Calculated properties

* Cd4SeTe3 [Pm], -1.5% biaxial strain in the (001) plane, other dimensions held: HSE calculated minimum vertical band gap 1.357 eV, E_strain 4.617 meV atom⁻¹, average in-plane stress (tensile positive) -1.508 GPa
* La₂Rh [R3̄m]: LDA (VWN) DOS within ~0.2 eV of EF 1.119 states/eV per atom, mean carrier speed at the Fermi energy 3.242 10⁵ m/s
* As₄MgSi₂Zn [Pc]: PBEsol+D3(BJ) calculated electronic band gap 1.22 eV
* MgSiPAs [I212121]: LDA+SOC (remark: doubtful: it includes the strain energy of another functional's geometry) enthalpy of formation -0.36 eV atom⁻¹
* SrScZn2Ga2 [P-3m1]: LDA volume per atom 19.6 Å^3/atom
* Au₄La [I4/mmm]: LDA DOS within ~0.2 eV of EF 0.357 states/eV per atom
* Hg₄SSe₂Te [R3m]: TASK calculated electronic band gap 0.00 eV
* AsB₂P [P4̄m2]: r²SCAN (remark: without LO-TO splitting) highest phonon wavenumber at q = 0 (without LO–TO splitting) 767 1/cm
* chalcopyrite copper aluminum selenide, +2.25% uniaxial strain along [110], other dimensions held: r²SCAN (remark: without LO-TO splitting) highest phonon wavenumber at q = 0 (without LO–TO splitting) 356 1/cm
* AgKO₄Zn₃ [Cm]: MACE-MPA-0 (machine-learned potential) (remark: without LO-TO splitting) highest phonon wavenumber at q = 0 (without LO–TO splitting) 522 1/cm
* GeI₄Li₂ [C2/m], on the lattice of Li2SnI4: HISS+SOC calculated minimum vertical band gap 3.378 eV
* C₈La [P6/mmm]: r²SCAN DOS within ~0.2 eV of EF 0.178 states/eV per atom
* CrMoNi₁₀ [I4/mmm]: r²SCAN+rVV10 (remark: doubtful) total magnetic moment per atom 0.59 Bohr magnetons per atom
* MgRhZn [P6̄2m]: r²SCAN enthalpy of formation -0.35 eV atom⁻¹
* CoFe₂Pb [F4̄3m]: revTPSS enthalpy of formation 0.32 eV atom⁻¹
* AgCuIn₂Se₄ [I4̄2m]: PET-OMat-S (machine-learned potential) elastic modulus C44 23.77 GPa, Hill-averaged Poisson ratio 0.348, polycrystalline longitudinal sound velocity 3.594 km/s, transverse wave speed cT in a polycrystalline solid 1.737 km/s, Debye temperature from elastic constants 193.6 K